Simulation summary

r2SCAN meta-GGA run on Ru8CuAl7 [I4/mmm], Zn substituting for Al (site 2 of 3), 1 in 14 finished: length of lattice vector a = 8.435 angstrom, unit cell dimension c = 5.939 angstrom, mean distance between the dopant and its 8 nearest neighbours = 2.585 angstrom, relative change in mean atomic volume = 0.076 %
DFT-LDA run on rocksalt GeC(001) [Fm-3m], 6.5 Å film finished: E_vac − E_F = 5.03 eV
optB88-vdW run on L11 CuNi(11-20), 3.7 Å film finished: electronic density of states near the Fermi level (within about 0.2 eV) = 1.648 states/eV per atom
GGA-PBEsol run on Si5GeC4 [Cm] finished: electronic density of states near the Fermi level (within about 0.4 eV) = 0.173 states/eV per atom
GGA-PBE run on InScYN3 [P3m1] finished: heat of formation = -1.07 eV per atom
GGA-PBE run on ordered Ga0.5Al0.5N [P3m1], neutral N vacancy (VN) (site 4 of 6), 48-atom cell finished: computed maximum gap around the Fermi energy = 1.796 eV, computed energy of the lowest unoccupied state relative to the highest occupied state = 0.000 eV
GGA-PBEsol run on ScTaGe2Te2 [P4mm], neutral Te vacancy (5-fold site), 24-atom cell finished: electronic density of states near the Fermi level (within about 0.4 eV) = 0.355 states/eV per atom
GGA-PBE run on Nb4P4SeS3 [C2] (remark: doubtful: the average over energy may be far from the value at the Fermi level itself, and can even change the other way) finished: electronic density of states near the Fermi level (within about 0.4 eV) = 0.520 states/eV per atom
HSE06 hybrid DFT run on zincblende ZnTe finished: computed minimum vertical band gap = 1.996 eV [experiment: band gap 2.26 eV (cubic, 300 K)]
HSEsol run on ordered Mo0.5W0.5S2, nanosheet finished: electron affinity = 4.08 eV
PBEsol+D3(BJ) run on ordered Ga0.5Al0.5P0.5Sb0.5(11-20) [P3m1], 12.3 Å film finished: computed E_gap = 0.69 eV
r2SCAN meta-GGA run on K2Se3 [Cc] finished: length of lattice vector a = 7.680 angstrom, b-axis length = 10.51 angstrom, unit cell dimension c = 7.674 angstrom
SCAN run on ordered Hf0.5Ti0.5N(100) [P4/nmm], 7.8 Å film finished: computed E_gap = 0.00 eV
GGA-PBE run on RbCOF3 [P2_1/c], N substitutional on O (NO), 1 in 4 finished: total spin magnetic moment of the cell = 1 μ_B, maximum spin magnetic moment on a single atom = 0.567 μ_B
DFT-LDA run on alpha-quartz GeO2 [P3121], (0001) surface, 9.4 Å film finished: surface formation energy = 1.15 J m-2
HSE06 hybrid DFT run on B1 PbTe(110), 11.5 Å film finished: computed minimum vertical band gap = 0.668 eV [experiment: bulk PbTe (rocksalt, Fm-3m): smallest direct gap 0.32 eV (300 K, direct)]
PET-OMat-S+D3(BJ) (machine-learned potential) run on ordered Sn0.75Ge0.25SSe [P3m1] finished: cell volume per atom = 23.4 Å³/atom
DFT-LDA run on PtZnAl4 [I422] finished: heat of formation = -0.40 eV per atom
GGA-PBE run on NiPdGe2(100) [Pmn2_1], 7.0 Å film finished: electronic density of states near the Fermi level (within about 0.2 eV) = 0.459 states/eV per atom
r2SCAN meta-GGA run on Ga2CS [R3m] finished: computed maximum gap around the Fermi energy = 1.156 eV, computed energy of the lowest unoccupied state relative to the highest occupied state = 1.156 eV
HSE06@PBE run on CsICl2(11-20) [R-3m], 6.0 Å film finished: computed minimum vertical band gap = 3.645 eV
DFT-LDA run on karrooite (MgTi2O5) [Cmcm], (001) surface, 5.1 Å film (remark: doubtful: it includes the strain energy of another functional's geometry) finished: surface formation energy = 1.70 J m-2
HSE06@PBE run on ordered Sn0.5Ge0.5S [Pmc2_1], nanosheet, 1 layer finished: computed minimum vertical band gap = 2.454 eV
DFT-LDA run on ZrTiSi2 [Pmc21], (010) surface, 5.1 Å film (remark: doubtful: it includes the strain energy of another functional's geometry) finished: surface formation energy = 2.71 J m-2